Simulation summary

LAK on r²SCAN geometries predicts that an O atom (bonded to 1 In and 2 Ga; 2.71 Å from the defect) at interstitial H (charge -1; as a hydroxyl; nearest metals Zn at 2.3 Å, Ga at 2.3 Å, In at 2.5 Å, Ga at 2.8 Å and In at 2.8 Å) in amorphous InGaZnO4 (cooled at 3 K/ps) (remark: such values missed their lab check; a learned potential made the glass; it may ionize in a larger cell; metals trap two of the electrons, and in HSE06 such forms are almost never as stable as charge +1) has a ¹⁷O quadrupolar coupling constant C_Q of 5.35 MHz.